crystal, space group, case, method, isotropic surface stress f (tensile positive) [N/m]
Eu2Cu(SO4)2(TeO3)2, P-1, "(001) surface, top layer half a plane of Cu, then O", r2SCAN, 0.1
Mg2PtZn3, R-3m, "(10-11) surface, top layer half a plane of Zn, then Mg", r2SCAN, 0.7
iron thiochromite (FeCr2S4), C2/m, "(100) surface, top layer half a plane of Fe, then 2 S", r2SCAN, -0.3
MgBeSe2, I-42d, "(110) surface, top layer Se, then MgBe", r2SCAN, 0.4
BaNi3V2O8(OH)2, R-3m, "(0001) surface, top layer half a plane of BaO2, then H", r2SCAN+U, 0.1
TiRhIrZn, F-43m, "(110) surface, top layer TiRhIrZn, then TiRhIrZn", r2SCAN, 3.2
Ta10Ga6C, P-31m, "(0001) surface, top layer half a plane of Ta, then Ta3Ga3", r2SCAN, 3.8
3R-calcium digermanide, -, "(0001) surface, top layer half a plane of Ca, then Ge", r2SCAN, 0.2
L10-ordered MnGa, -, "(100) surface, top layer half a plane of Ga, then Mn", r2SCAN, 0.9
ilmenite-type MnSnO3, R-3, "(0001) surface, ending in Mn over 3 O", r2SCAN+U, -1.4
Sr2MnMoO6, I4/m, "(100) surface, top layer half a plane of O, then half a plane of O and Sr2MnMoO2", r2SCAN+U, 0.5
ordered Ta0.5Nb0.5SiAs, P4mm, "(100) surface, top layer half a plane of TaSiAs, then NbSiAs", r2SCAN, 1.5
EuAu2Si2, I4/mmm, "(001) surface, ending in half a plane of Au over Si", r2SCAN, -0.6
Pd3B, Pnma, "(100) surface, top layer Pd, then B", r2SCAN, 1.8
NaCl-type yttrium monoantimonide, -, "(111) surface, top layer half a plane of Sb, then Y", r2SCAN+rVV10, -0.2
Gd2Ru2O7, Fd-3m, "(110) surface, ending in half a plane of GdRu over 2 O", r2SCAN, 0.1